Q: What does r2SCAN give for Ge-site Sb (Sb_Ge) in Hf3GeN2 (P63/mmc) (25% Sb)?
A: The density of states within about 0.4 eV of the Fermi energy is 0.328 states/eV per atom.

Q: What does PET-OMat-S (machine-learned potential) give for Ge5S6 (C2/m)?
A: The Debye temperature derived from elastic moduli is 309.2 K.

Q: What does HSE06 give for Ag substituting for Ru in TaMoRu3Pt3 (P-6m2) (1 in 9) (remark: doubtful: it includes the strain energy of another functional's geometry)?
A: The energy of substitution is 1.36 eV.

Task: estimate the r2SCAN result for Te-site P (P_Te) (site 1 of 2) in ZrAg2RbCsTe4 (P2) (1 in 16).
Answer: energy of substitution 1.75 eV